| Crystal | Space group | System | Functional | Result |
|---|---|---|---|---|
| Lu3CuGeS7 | P63 | at 10 GPa | DFT (PBEsol) | volume 17.0 Å³ per atom |
| VTe2 (vanadium ditelluride) | No. 186 | +2.25% isotropic strain within the (0001) plane | r2SCAN+SOC | density of states within about 0.2 eV of the Fermi energy 0.702 states/eV per atom; maximum atom-resolved spin moment 1.601 μB; max. abs. orbital moment on a single atom 0.061 μB |